PBEsol on HSE06 geometries predicts that the Zn–Ge complex (Zn_Al–Ge_Al) in AlN (charge +1, spin 1/2, about C1 symmetry, nucleus: N with 3 Al at 1.85 to 1.89 Å and 1 Zn at 1.95 Å, 3.29 Å from the atom with the most spin) has an isotropic ¹⁴N hyperfine coupling a of 1.68 MHz, an axial ¹⁴N hyperfine coupling b (A∥ = a + 2b) of 3.75 MHz, a quadrupole coupling eQVzz/h of ¹⁴N of 1.07 MHz and a net spin on the atom (in its Voronoi cell) of 0.074 electrons.
r2SCAN+rVV10 gives the reaction O-H* + O-Ta(NtBu)(NEt2)2* → (O)2Ta(NtBu)(NEt2)* + HNEt2 (later ligand exchange; following O-H* + Ta(NtBu)(NEt2)3 → O-Ta(NtBu)(NEt2)2* + HNEt2; the grafted Ta is bonded to one O and two OH of the surface) on hydroxylated α-Al₂O₃ (0001) with a bridging OH density of 15.3 nm⁻² (cell area 1.37 nm²) a highest occupied level of the slab (before the step, relative to vacuum) of -4.64 eV, a lowest unoccupied level of the slab (before the step, relative to vacuum) of -0.91 eV and a change in the cell's outward dipole (at the transition state, from the surface before the step) of -0.01 e Å.
r2SCAN with half a core hole gives an O atom (neighbours In at 2.12 Å (which has 5 O), In at 2.21 Å (5 O), In at 2.21 Å (6 O), In at 2.23 Å (6 O); 2.67 Å from the defect) at an O vacancy (charge 0; the missing O was bonded to 4 In; nearest metals In at 1.8 Å, In at 2.0 Å, In at 2.4 Å, In at 2.6 Å and In at 3.3 Å) in amorphous indium-gallium oxide (3:1 In:Ga) (spectrum broadened by 1 eV, photon energies calibrated using the experimental ZnO peak) (remark: not checked against measurements; a learned potential made the glass; it may ionize in a larger cell) a peak cross-section of the O K-edge absorption (1st of 2 peaks) of 1.20 Mb and a peak cross-section of the O K-edge absorption (2nd of 2 peaks) of 1.01 Mb.
HSE06 gives the P–Cd complex (P_N–Cd_Ga) in GaN (charge 0, spin 1/2, about Cs symmetry, nucleus: N with 3 Ga at 1.90 to 1.92 Å and 1 Cd at 2.13 Å, 3.46 Å from the atom with the most spin, mean of 3 alike) an isotropic ¹⁴N hyperfine coupling a of 4.64 MHz, an axial ¹⁴N hyperfine coupling b (A∥ = a + 2b) of 3.81 MHz, a quadrupole coupling eQVzz/h of ¹⁴N of -0.57 MHz, a field-gradient asymmetry η of 0.47, a net spin on the atom (in its Voronoi cell) of 0.069 electrons and a net s spin on the atom (in its PAW sphere) of 0.003 electrons.
r2SCAN predicts that Fe migration by the interstitial mechanism in TiSi (Pnma) (axes b < c < a) has a Bader charge of Fe (in the lowest state) of -0.91 e, a magnetic moment of Fe (in the lowest state) of 0.84 μB, a relaxation volume (in the lowest state) of 14.3 Å³, a shortest Fe-Ti distance (in the lowest state) of 2.26 Å and a shortest Fe-Si distance (in the lowest state) of 2.29 Å.
PBEsol on rescaled r2SCAN geometries predicts that the V_Co–I complex in CoSi (P2₁3) (remark: not checked against measurements; the small cell strains the interstitial, raising its energy) has a log10 of the vacancies per host atom needed to trap half of the I (100 °C) of -49.9, a log10 of the vacancies per host atom needed to trap half of the I (400 °C) of -27.5 and a log10 of the vacancies per host atom needed to trap half of the I (800 °C) of -17.2.
a mean-field microkinetic model on RPBE//rev-vdW-DF2 (worse than guessing on published processes) gives Al-terminated D023-ZrAl₃(110) under thermal ALD of ZrAl₃ with ZrCl₄ and Al(CH₃)₃ pulses in that sequence (doses: 10 Pa for 2 s then 100 Pa for 10 s, with 5 s purges) (remark: this model missed its lab check; saturation is unsure, as dense layers rebuild the surface; no growth of ZrAl3; that may be false, as this functional puts deposition too far uphill) a net Al growth per cycle (100 °C) of 0.00 atoms/nm² and a net Zr growth per cycle (100 °C) of 0.00 atoms/nm².
HSE06 on r2SCAN geometries gives a-SiOₓ, x = 1.75, with a single Rh interstitial (averaged over cells with only the lowest-energy site of each counted) (remark: not checked against measurements; the glass is a bond-switching model; charge or spin leaves the guest in some cells; an electronic state is unsure; inside a band) a transition level above valence band (+3/+2) of -0.62 eV.
ωB97X-D3(BJ) predicts that the reactant complex of the gas-phase ligand exchange SiH3N(CH3)2 + In(CH3)3 → SiH2(CH3)(N(CH3)2) + InH(CH3)2 (singlet spin state) has a In-H distance (bond that the reaction forms) of 3.38 Å and a In-H Mayer bond order (bond that the reaction forms) of 0.00.
r2SCAN+rVV10 gives GaMe3 adsorbed on Ge(111), with one Cl on each top Ge atom (adsorbed without dissociation, 0.80/nm²) a deformation energy of the surface of 0.00 eV, a deformation energy of the adsorbate of 0.00 eV, an interaction energy of the deformed adsorbate and surface of -0.37 eV and a nonlocal dispersion term of the adsorption energy of -0.24 eV.
ωB97M-V/C-PCM//B3LYP-D4 predicts that the scission of the Si-N bond of Si(OH)₃-NHSiH₃ (a Si3N4 model cluster) by OH⁻ in aqueous solution (2 added explicit waters, c(etchant) = 1 mol/L, along the associative path) (remark: this method missed its lab check; ωB97M-V's Si-N barriers are far below those from measured etch rates) has a Gibbs energy barrier at 25 °C (largest rise from the reactants or any minimum reached first) of 53.7 kJ/mol and a log10 of the Eyring rate per bond in s⁻¹ (25 °C, 1 mol/L of etchant) of 3.4.
r2SCAN+rVV10//rev-vdW-DF2 gives CH₃CH(CH₃)OH* → CH₃CH(CH₂)OH* + H* on Mo(110) precovered with 10.7 CO/nm² (supercell area of 1.12 nm²) (remark: the same calculation in rev-vdW-DF2 missed its lab check on clean surfaces' barriers) an activation barrier from the adsorbed reactant of 0.77 eV and an energy of the transition state relative to the gas-phase reactant of 0.50 eV.